Computed values

We ran scalar-relativistic r2SCAN on the scandium–zinc neutral-atom pair in isolation (lowest-energy electronic state found) and found that its highest occupied molecular orbital energy at a separation of 1.1 Å is -3.46 eV, its highest occupied molecular orbital energy at a separation of 1.2 Å is -3.14 eV, its highest occupied molecular orbital energy at a separation of 1.3 Å is -3.20 eV, its highest occupied molecular orbital energy at a separation of 1.4 Å is -3.36 eV, its highest occupied molecular orbital energy at a separation of 1.5 Å is -3.47 eV and its highest occupied molecular orbital energy at a separation of 1.6 Å is -3.58 eV.
We ran scalar-relativistic r2SCAN on the niobium–cadmium neutral-atom pair in isolation (lowest-energy electronic state found) and found that its highest occupied molecular orbital energy at a separation of 1.3 Å is -4.35 eV, its highest occupied molecular orbital energy at a separation of 1.4 Å is -4.26 eV, its highest occupied molecular orbital energy at a separation of 1.5 Å is -4.19 eV, its highest occupied molecular orbital energy at a separation of 1.6 Å is -4.14 eV, its highest occupied molecular orbital energy at a separation of 1.8 Å is -4.08 eV and its highest occupied molecular orbital energy at a separation of 2 Å is -3.73 eV.
We ran scalar-relativistic r2SCAN on the chromium–osmium neutral-atom pair in isolation (lowest-energy electronic state found) and found that its highest occupied molecular orbital energy at a separation of 1.3 Å is -3.55 eV, its highest occupied molecular orbital energy at a separation of 1.4 Å is -3.65 eV, its highest occupied molecular orbital energy at a separation of 1.5 Å is -3.76 eV, its highest occupied molecular orbital energy at a separation of 1.6 Å is -3.52 eV, its highest occupied molecular orbital energy at a separation of 1.8 Å is -3.97 eV and its highest occupied molecular orbital energy at a separation of 2 Å is -3.97 eV.
When the sulfur–antimony neutral-atom pair in isolation (lowest-energy electronic state found) is calculated with scalar-relativistic r2SCAN, the highest occupied molecular orbital energy at a separation of 0.25 Å is -2.50 eV, the highest occupied molecular orbital energy at a separation of 0.3 Å is -2.39 eV, the highest occupied molecular orbital energy at a separation of 0.35 Å is -1.75 eV, the highest occupied molecular orbital energy at a separation of 0.4 Å is -1.04 eV, the highest occupied molecular orbital energy at a separation of 0.45 Å is -2.07 eV and the highest occupied molecular orbital energy at a separation of 0.5 Å is -1.70 eV.
We ran scalar-relativistic r2SCAN on the potassium–platinum neutral-atom pair in isolation (lowest-energy electronic state found) and found that its highest occupied molecular orbital energy at a separation of 0.7 Å is -2.74 eV, its highest occupied molecular orbital energy at a separation of 0.8 Å is -3.31 eV, its highest occupied molecular orbital energy at a separation of 0.9 Å is -3.42 eV, its highest occupied molecular orbital energy at a separation of 1 Å is -3.47 eV, its highest occupied molecular orbital energy at a separation of 1.1 Å is -3.48 eV and its highest occupied molecular orbital energy at a separation of 1.2 Å is -3.46 eV.
We ran scalar-relativistic r2SCAN on an isolated pair of neutral O and Ir atoms (lowest electronic state found) and found that its highest occupied molecular orbital energy at a separation of 0.2 Å is -5.05 eV, its highest occupied molecular orbital energy at a separation of 0.25 Å is -5.05 eV, its highest occupied molecular orbital energy at a separation of 0.3 Å is -4.61 eV, its highest occupied molecular orbital energy at a separation of 0.35 Å is -4.81 eV, its highest occupied molecular orbital energy at a separation of 0.4 Å is -4.98 eV and its highest occupied molecular orbital energy at a separation of 0.45 Å is -5.09 eV.
We ran scalar-relativistic r2SCAN on the phosphorus–nickel neutral-atom pair in isolation (lowest-energy electronic state found) and found that its highest occupied molecular orbital energy at a separation of 0.2 Å is -3.99 eV, its highest occupied molecular orbital energy at a separation of 0.25 Å is -3.67 eV, its highest occupied molecular orbital energy at a separation of 0.3 Å is -3.39 eV, its highest occupied molecular orbital energy at a separation of 0.35 Å is -2.51 eV, its highest occupied molecular orbital energy at a separation of 0.4 Å is -5.28 eV and its highest occupied molecular orbital energy at a separation of 0.45 Å is -6.12 eV.
We ran scalar-relativistic r2SCAN on the iodine–gold neutral-atom pair in isolation (lowest-energy electronic state found) and found that its highest occupied molecular orbital energy at a separation of 0.4 Å is -4.24 eV, its highest occupied molecular orbital energy at a separation of 0.45 Å is -3.40 eV, its highest occupied molecular orbital energy at a separation of 0.5 Å is -3.19 eV, its highest occupied molecular orbital energy at a separation of 0.6 Å is -4.04 eV, its highest occupied molecular orbital energy at a separation of 0.7 Å is -3.10 eV and its highest occupied molecular orbital energy at a separation of 0.8 Å is -1.73 eV.
We ran scalar-relativistic r2SCAN on the neon–lead neutral-atom pair in isolation (lowest-energy electronic state found) and found that its highest occupied molecular orbital energy at a separation of 2 Å is -3.94 eV, its highest occupied molecular orbital energy at a separation of 2.2 Å is -4.01 eV, its highest occupied molecular orbital energy at a separation of 2.4 Å is -4.07 eV, its highest occupied molecular orbital energy at a separation of 2.6 Å is -4.11 eV and its highest occupied molecular orbital energy at a separation of 2.8 Å is -4.15 eV.
When the beryllium–technetium neutral-atom pair in isolation (lowest-energy electronic state found) is calculated with scalar-relativistic r2SCAN, the highest occupied molecular orbital energy at a separation of 0.35 Å is -4.94 eV, the highest occupied molecular orbital energy at a separation of 0.4 Å is -5.11 eV, the highest occupied molecular orbital energy at a separation of 0.45 Å is -4.81 eV, the highest occupied molecular orbital energy at a separation of 0.5 Å is -4.51 eV, the highest occupied molecular orbital energy at a separation of 0.6 Å is -4.13 eV and the highest occupied molecular orbital energy at a separation of 0.7 Å is -3.92 eV.
When an isolated pair of neutral Li and Hg atoms (lowest electronic state found) is calculated with scalar-relativistic r2SCAN, the highest occupied molecular orbital energy at a separation of 2.6 Å is -3.07 eV.
When an isolated pair of neutral K and Hg atoms (lowest electronic state found) is calculated with scalar-relativistic r2SCAN, the highest occupied molecular orbital energy at a separation of 0.3 Å is -4.67 eV, the highest occupied molecular orbital energy at a separation of 0.35 Å is -3.21 eV, the highest occupied molecular orbital energy at a separation of 0.4 Å is -3.96 eV, the highest occupied molecular orbital energy at a separation of 0.45 Å is -1.88 eV, the highest occupied molecular orbital energy at a separation of 0.5 Å is -2.26 eV and the highest occupied molecular orbital energy at a separation of 0.6 Å is -3.61 eV.
When the helium–neon neutral-atom pair in isolation (lowest-energy electronic state found) is calculated with scalar-relativistic r2SCAN, the highest occupied molecular orbital energy at a separation of 0.05 Å is -4.65 eV, the highest occupied molecular orbital energy at a separation of 0.07 Å is -4.58 eV, the highest occupied molecular orbital energy at a separation of 0.1 Å is -4.49 eV, the highest occupied molecular orbital energy at a separation of 0.125 Å is -4.43 eV, the highest occupied molecular orbital energy at a separation of 0.15 Å is -4.37 eV and the highest occupied molecular orbital energy at a separation of 0.2 Å is -4.31 eV.
We ran scalar-relativistic r2SCAN on the calcium–thallium neutral-atom pair in isolation (lowest-energy electronic state found) and found that its highest occupied molecular orbital energy at a separation of 1.3 Å is -3.07 eV, its highest occupied molecular orbital energy at a separation of 1.4 Å is -3.52 eV, its highest occupied molecular orbital energy at a separation of 1.5 Å is -3.56 eV, its highest occupied molecular orbital energy at a separation of 1.6 Å is -3.58 eV, its highest occupied molecular orbital energy at a separation of 1.8 Å is -3.61 eV and its highest occupied molecular orbital energy at a separation of 2 Å is -3.68 eV.
When the beryllium–rhodium neutral-atom pair in isolation (lowest-energy electronic state found) is calculated with scalar-relativistic r2SCAN, the highest occupied molecular orbital energy at a separation of 1.5 Å is -5.34 eV and the highest occupied molecular orbital energy at a separation of 1.6 Å is -5.18 eV.
When the bromine–yttrium neutral-atom pair in isolation (lowest-energy electronic state found) is calculated with scalar-relativistic r2SCAN, the highest occupied molecular orbital energy at a separation of 0.7 Å is -3.84 eV, the highest occupied molecular orbital energy at a separation of 0.8 Å is -3.24 eV, the highest occupied molecular orbital energy at a separation of 0.9 Å is -2.66 eV, the highest occupied molecular orbital energy at a separation of 1 Å is -3.20 eV, the highest occupied molecular orbital energy at a separation of 1.1 Å is -2.65 eV and the highest occupied molecular orbital energy at a separation of 1.2 Å is -2.71 eV.